1. LiZr3Te6 (space group P-31m), spin-orbit: if heavy: the Boltzmann equation for a metal (on r2SCAN's electron-phonon coupling, with PBEsol's spin-orbit correction) intrinsic (phonon-limited) resistivity ρe-ph at room temperature (r²SCAN plus SOC correction, if any) 82.18 μΩ-cm, e-ph-limited resistivity at room temperature, minimised over current direction 59.61 μΩ-cm, ρ_max/ρ_min over crystal directions 5.69, electron λ_mfp (300 K, r2SCAN, any SOC correction applied) 4.3 nm, electron Drude lifetime τD at room temperature from r2SCAN, with spin–orbit correction if any 9.1 fs, 300 K resistivity of 8-nm-wide square nanowires from r2SCAN, corrected for spin-orbit interaction where applicable 82.2 μΩ-cm